cubic zirconium(III) nitride [Fm3̄m, no. 225], under [110] uniaxial tensile stress by DFT (r2SCAN) (remark: past the first instability in r2SCAN) => lowest normal-mode frequency of a small supercell at tensile strain ε = 22.5% (centre-of-mass translations omitted, negative for an unstable mode) -1.50 THz, lowest normal-mode frequency of a small supercell at tensile strain ε = 25% (centre-of-mass translations omitted, negative for an unstable mode) -2.54 THz